| crystal | symmetry | method | result |
|---|---|---|---|
| CuInZrTe2Se | Cmcm | r2SCAN+rVV10 | In quadrupolar coupling magnitude 33.6 MHz; frequency of the uppermost In NQR line 5.52 MHz; main component V_zz of the EFG tensor at Zr -3.16 ×10²¹ V/m²; η of the EFG at Zr 0.04; Zr quadrupolar coupling magnitude 13.5 MHz; frequency of the uppermost Zr NQR line 4.04 MHz |
| V2CrPd9 | P4/mmm | DFT-r2SCAN | average net Bader charge per V atom 1.28 e; average net Bader charge per Cr atom 0.98 e; average net Bader charge per Pd atom -0.39 e |